Calculated properties

Al$_{4}$NP$_{2}$As (space group #25), indium substitutional on aluminum (In$_{\mathrm{Al}}$) (site 2 of 4), 1 in 16 / r²SCAN / a-axis length 3.745 Å / b-axis lattice constant 3.746 Å / c-axis lattice parameter 10.32 Å / average bond length at the dopant site (4 nearest neighbors) 2.513 Å / change in average atomic volume 1.386 %
YNb$_{2}$B$_{6}$(10$\bar{1}$0) surface (space group #191), 4.7 Å film / r2SCAN+SOC (remark: doubtful: it includes the strain energy of another functional's geometry) / E$_{surf}$ 3.85 J m⁻²
Ag$_{2}$Zn$_{2}$InGaS$_{6}$ (space group #1) / GGA-PBEsol / direction-averaged hole mass m$_{h}$ (harmonic mean) 1.111 m0
In$_{2}$PAs (space group #8), selenium substitutional on phosphorus (Se$_{\mathrm{P}}$) (site 1 of 4), 1 in 8 / r²SCAN / a-axis length 14.19 Å / b-axis lattice constant 4.277 Å / c-axis lattice parameter 14.79 Å / average bond length at the dopant site (4 nearest neighbors) 2.744 Å / change in average atomic volume 1.963 %
LaTa$_{4}$O$_{12}$ (space group #229), neutral oxygen monovacancy (V$_{\mathrm{O}}$), 34-atom cell, from the pure elements / GGA-PBEsol / E$_{f}$ 0.56 eV
ScZrRuAg (space group P4mm) / LDA (remark: doubtful: it includes the strain energy of another functional's geometry) / formation enthalpy -0.40 eV/atom
Te$_{2}$O$_{3}$F$_{2}$ (space group #2) / SevenNet-0+D3(BJ) (machine-learned potential) / formation enthalpy -1.51 eV/atom
LaNiCu2 (space group R3m), neutral Cu vacancy (6-fold site), 32-atom cell / HSE / electronic density of states near the Fermi level (within about 0.4 eV) 0.450 states/eV per atom
ZrIn$_{2}$Al (space group #139), silicon substitutional on aluminum (Si$_{\mathrm{Al}}$), 1 in 9 / HSE / substitutional energy 0.07 eV
CaMnF$_{5}$ (space group #15), tin substitutional on manganese (Sn$_{\mathrm{Mn}}$), 1 in 4 / HISS (remark: not the ground state) / calculated HOMO-LUMO energy gap ΔE$_{HL}$ 0.000 eV / cell spin magnetic moment 13 μB / maximum site-projected spin moment 3.931 μB
Ca$_{5}$Ga$_{3}$ (space group #69) / r2SCAN+SOC / electronic density of states near the Fermi level (within about 0.4 eV) 0.740 states/eV per atom
CoNiCu2 (space group P3m1), (11-20) surface, 6.2 Å film / r²SCAN / electronic density of states near the Fermi level (within about 0.2 eV) 0.596 states/eV per atom / spin polarization ratio near the Fermi energy -48.96 % / maximum site-projected spin moment 2.128 μB